DFT results

near-interfacial V_O defect containing 2 added H atoms, a-SiO<sub>2</sub> on a-InGaZnO<sub>4</sub>, depth in a-InGaZnO<sub>4</sub> = 3.1 Å, relative to interface 2 by r²SCAN (remark: one site in one model; shallow levels aren't counted; the passivant doesn't stay bonded at the defect) → equilibrium charge state for E<sub>F</sub> = E<sub>VBM</sub> of a-InGaZnO<sub>4</sub> 4 e, thermodynamically stable charge state for E<sub>F</sub> at the a-InGaZnO<sub>4</sub> CBM 2 e
defect complex of an oxygen vacancy and an added sulfur atom near the a-Al<sub>2</sub>O<sub>3</sub>/a-InGaZnO<sub>4</sub> heterointerface, depth in a-InGaZnO<sub>4</sub> = 0.2 Å, relative to interface 1 by TASK (remark: one site in one model; shallow levels aren't counted; the passivant doesn't stay bonded at the defect; includes a wider rearrangement of the stack; a more oxidized form may be more stable; its depth differs with its charge) → equilibrium charge state for E<sub>F</sub> = E<sub>VBM</sub> of a-InGaZnO<sub>4</sub> 6 e